Calculated properties

crystal	space group	system	method	computed band gap [eV]
NbWAl10	P312, no. 149	+1% biaxial strain in the (0001) plane	rVV10	0.0
Pb2HfTiO6	I4mm, no. 107	-	LDA	2.2
Ba2YCu3O8	P4/mmm, no. 123	-	SCAN	0.0
Cd6S5Se	P-4m2	-	rev-vdW-DF2	0.8
HfMoC2	P4/mmm	on the lattice of HfTiC2	PBE	0.0
wurtzite-derived zinc silicon nitride	-	+2.25% shear strain between [010] and [001]	HSE06@PBE	4.6
tetragonal perovskite strontium zirconium trioxide	-	-	PBE0@PBE	6.2
NaBiSeTe	R3m, no. 160	-	HSE06@PBE	1.7
Sc2InAlN4	P2/m	-1.5% biaxial strain in the (001) plane	GW (G0W0@PBE)	2.5
YLuO3	P3m1, no. 156	+3.6% biaxial strain in the (0001) plane	HSE06	5.6
GaS	-	sheet, +3% biaxial strain in its plane	HSE06@PBE	2.7
Cs2PbSnBr6	P4/mmm, no. 123	+2.4% biaxial strain in the (110) plane	GLLB-SC	2.2
Cs2CaH2Cl2	P4/mmm	-	HSE06	4.9
TiGeO4	Cmmm, no. 65	on the lattice of SnGeO4	HSE06	2.5
YScB2S6	R-3, no. 148	-	revTPSS	1.8
Zr2P2ClBr	-	sheet	HSE06@PBE	0.6